Computed values

TiPtSi$_2$ (Cmcm)
functional: vdW-DF2
near-Fermi-level density of states (DOS, window half-width ≈ 0.4 eV): 0.364 states/eV per atom

Zr$_6$Al$_2$BC (Fm$\bar{3}$m), periodic 1/1 multilayer
functional: GGA-PBEsol
remark: doubtful: the average over energy may be far from the value at the Fermi level itself, and can even change the other way
near-Fermi-level density of states (DOS, window half-width ≈ 0.4 eV): 0.483 states/eV per atom

ordered Ta$_{0.5}$Nb$_{0.5}$S$_2$ (P$\bar{3}$m1), periodic 2/2 multilayer
functional: rVV10
near-Fermi-level density of states (DOS, window half-width ≈ 0.4 eV): 0.692 states/eV per atom
G$_{Hill}$: 31.03 GPa
E$_{VRH}$: 77.89 GPa
Poisson's ratio ν$_H$ in the Hill approximation: 0.255

Lu$_3$AlO (Pm$\bar{3}$m)
functional: GGA-PBEsol
near-Fermi-level density of states (DOS, window half-width ≈ 0.4 eV): 0.594 states/eV per atom

La2Au2AlInGa4 (Pmm2), 1 + 1 superlattice
functional: LDA+SOC
near-Fermi-level density of states (DOS, window half-width ≈ 0.4 eV): 0.317 states/eV per atom

PdTeSe (P3m1), periodic 1/1 multilayer
functional: r²SCAN+D3(BJ)+SOC
near-Fermi-level density of states (DOS, window half-width ≈ 0.4 eV): 0.423 states/eV per atom

AgCO$_3$ (R$\bar{3}$c)
functional: MS-B86bl
near-Fermi-level density of states (DOS, window half-width ≈ 0.4 eV): 0.484 states/eV per atom

Ba2PtCuSb2 (P-6m2)
functional: rSCAN
near-Fermi-level density of states (DOS, window half-width ≈ 0.4 eV): 0.412 states/eV per atom

Mn$_3$Fe$_3$Co$_2$ (Pmm2), periodic 1/1 multilayer
functional: HSE12
remark: doubtful: the average over energy may be far from the value at the Fermi level itself, and can even change the other way
near-Fermi-level density of states (DOS, window half-width ≈ 0.4 eV): 0.482 states/eV per atom

WC-type molybdenum monocarbide
functional: GGA-PBEsol
near-Fermi-level density of states (DOS, window half-width ≈ 0.4 eV): 0.232 states/eV per atom

1T-platinum diselenide
functional: optB88-vdW
near-Fermi-level density of states (DOS, window half-width ≈ 0.4 eV): 0.261 states/eV per atom
G$_{Hill}$: 24.57 GPa
E$_{VRH}$: 61.37 GPa
elastic constant C$_{11}$: 143.9 GPa
elastic constant C$_{12}$: 46.53 GPa
elastic constant C$_{13}$: 25.77 GPa

TiRh$_4$Cd$_2$Al (P4/mmm)
functional: AM05
near-Fermi-level density of states (DOS, window half-width ≈ 0.4 eV): 0.302 states/eV per atom

CuNi (P$\bar{6}$m2), periodic 3/3 multilayer
functional: GGA-PBEsol
near-Fermi-level density of states (DOS, window half-width ≈ 0.4 eV): 1.016 states/eV per atom
spin polarisation near the Fermi level: -50.25 %
max. atomic spin moment m$_s$: 0.648 μ_B

Ti$_4$CrWAl$_2$Ga$_2$ (P2/m), periodic 2/2 multilayer
functional: r²SCAN
near-Fermi-level density of states (DOS, window half-width ≈ 0.4 eV): 0.605 states/eV per atom
spin polarisation near the Fermi level: -16.00 %
max. atomic spin moment m$_s$: 3.579 μ_B

Sr$_2$LiAgIn$_4$Sn$_2$ (Amm2), periodic 1/1 multilayer
functional: WC
near-Fermi-level density of states (DOS, window half-width ≈ 0.4 eV): 0.256 states/eV per atom

Ti$_2$Co$_2$Ni$_2$GaAl (P$\bar{4}$m2)
functional: r²SCAN
near-Fermi-level density of states (DOS, window half-width ≈ 0.4 eV): 0.851 states/eV per atom

Hf$_4$ZnSn (P4/nmm), periodic 2/2 multilayer
functional: r²SCAN
near-Fermi-level density of states (DOS, window half-width ≈ 0.4 eV): 0.592 states/eV per atom

Co$_2$ZrSiGe (Cmmm), periodic 1/1 multilayer
functional: rSCAN
near-Fermi-level density of states (DOS, window half-width ≈ 0.4 eV): 0.575 states/eV per atom

IrGaSi (P2/c), periodic 2/2 multilayer
functional: GGA-PBEsol
near-Fermi-level density of states (DOS, window half-width ≈ 0.4 eV): 0.278 states/eV per atom

CaCoSn (P4/nmm)
functional: GGA-PBEsol
near-Fermi-level density of states (DOS, window half-width ≈ 0.4 eV): 0.813 states/eV per atom
spin polarisation near the Fermi level: 4.36 %
max. atomic spin moment m$_s$: 0.582 μ_B

BaSrMg$_6$Ag$_4$ (Pmmm), periodic 1/1 multilayer
functional: HSE
near-Fermi-level density of states (DOS, window half-width ≈ 0.4 eV): 0.462 states/eV per atom

Mg$_2$YSiGe (Cmmm), periodic 1/1 multilayer
functional: r²SCAN
near-Fermi-level density of states (DOS, window half-width ≈ 0.4 eV): 0.402 states/eV per atom

FeCo3Al2 (P4/mmm)
functional: r²SCAN
near-Fermi-level density of states (DOS, window half-width ≈ 0.4 eV): 0.277 states/eV per atom
spin polarisation near the Fermi level: 19.56 %
max. atomic spin moment m$_s$: 2.962 μ_B

Sc$_2$TaNbN$_4$ (R3m), periodic 1/1 multilayer
functional: WC
near-Fermi-level density of states (DOS, window half-width ≈ 0.4 eV): 0.096 states/eV per atom

RhPt$_2$Al$_2$ (Cmmm)
functional: r²SCAN
near-Fermi-level density of states (DOS, window half-width ≈ 0.4 eV): 0.253 states/eV per atom

AlB2 (P6/mmm)
functional: GGA-PBEsol
near-Fermi-level density of states (DOS, window half-width ≈ 0.4 eV): 0.125 states/eV per atom

omega-tantalum
functional: GGA-PBEsol
near-Fermi-level density of states (DOS, window half-width ≈ 0.4 eV): 1.012 states/eV per atom

CaCdGa$_3$ (I$\bar{4}$m2)
functional: GGA-PBEsol
near-Fermi-level density of states (DOS, window half-width ≈ 0.4 eV): 0.232 states/eV per atom

Y$_4$Zn$_2$MgAl (P4/mmm), periodic 1/1 multilayer
functional: PBEsol+SOC
near-Fermi-level density of states (DOS, window half-width ≈ 0.4 eV): 0.795 states/eV per atom

CdHgSe2 (P4/mmm), 1 + 1 superlattice
functional: GGA-PBEsol
near-Fermi-level density of states (DOS, window half-width ≈ 0.4 eV): 0.329 states/eV per atom

SrMgNi2Si2 (P-3m1)
functional: r²SCAN
near-Fermi-level density of states (DOS, window half-width ≈ 0.4 eV): 0.435 states/eV per atom

PdAu (P$\bar{3}$m1), periodic 3/3 multilayer
functional: TPSS
near-Fermi-level density of states (DOS, window half-width ≈ 0.4 eV): 0.785 states/eV per atom